Computed values

compound; functional; remark; minimum energy thermochemically required for the reaction at 0 K [eV]
the gas-phase dissociative ionization e⁻ + BCl2(OH2) → BCl(OH2)⁺ + Cl + 2 e⁻; B2GP-PLYP-D3(BJ)//ωB97X-D3(BJ); not checked against measurements; 10.90
the gas-phase dissociative ionization e⁻ + AlHMeCl → AlHCl + CH3⁺ + 2 e⁻; B2GP-PLYP-D3(BJ)//ωB97X-D3(BJ); not checked against measurements; 13.23
the gas-phase dissociative ionization e⁻ + SiF3Cl → SiF2Cl⁺ + F + 2 e⁻; B2GP-PLYP-D3(BJ)//ωB97X-D3(BJ); not checked against measurements; 15.37
the gas-phase dissociative ionization e⁻ + SiCl(NHMe) → Si(NHMe) + Cl⁺ + 2 e⁻; CCSD(T)//ωB97X-D3(BJ); not checked against measurements; 17.38